| formula | symmetry | theory | energy relative to the I41/amd structure [meV/atom] |
|---|---|---|---|
| ThSi2 | P6/mmm | PET-OMat-S (machine-learned potential) | -1.60 |
| SnSi2 | I4/mmm | SevenNet-0 (machine-learned potential) | 15.66 |